| Crystal | Space group | Functional | States at the Fermi level per eV per atom of its element (Ce 5d) | States at the Fermi level per eV per atom of its element (Ce 4f) | States at the Fermi level per eV per atom of its element (Sn 5s) | States at the Fermi level per eV per atom of its element (Sn 5p) | States at the Fermi level per eV per atom of its element (S 3p) |
|---|---|---|---|---|---|---|---|
| Na$_3$Ce$_3$SnS$_8$ | No. 166 | r2SCAN+rVV10 | 0.094 | 2.99 | 0.22 | 0.009 | 0.028 |